| crystal | symmetry | case | method | computed E_gap [eV] | experiment |
|---|---|---|---|---|---|
| ZrS2 | P21/c, no. 14 | - | r²SCAN | 1.01 | ZrS2 (P-3m1): band gap = 1.7 eV |
| CoNiGeSi | Pmm2, no. 25 | under uniaxial strain of +1.6% in the [001] direction | WC | 0.00 | - |
| Mg3SSeTe | P3m1 | +1% uniaxial strain along [11-20], other dimensions held | PBE | 1.40 | - |
| ordered In0.5Ga0.5P | P3m1, no. 156 | - | GW (G0W0@LDA) | 1.28 | In0.5Ga0.5P (phase not stated): band gap = 1.8 eV |
| TaW2MoN4 | P-3m1 | - | optB88-vdW | 0.00 | - |
| ordered In0.25Al0.75N | P3m1, no. 156 | under uniaxial strain of -1.2% in the [0001] direction | revPBE | 1.70 | - |
| rhombohedral perovskite LaGaO3 | - | input structure in space group R-3c | HSE06 | 5.12 | LaGaO3 (orthorhombic perovskite, Pnma): band gap = 4.4 eV |
| ordered Sn0.2Ge0.1Si0.7 | Imm2, no. 44 | strained +1.5% in shear between [001] and [100] | PBEsol | 0.00 | - |
| GeSi5C6 | P3m1, no. 156 | at the lattice parameters of SnSi5C6 | HSE06 | 2.69 | - |
| Ca3AsSb | Pmm2, no. 25 | - | GW (G0W0@PBE) | 1.52 | - |
| In3GaSe4 | P3m1 | - | HSE06@PBE | 0.95 | - |
| In2GaN3 | P3m1, no. 156 | - | PBEsol | 0.00 | - |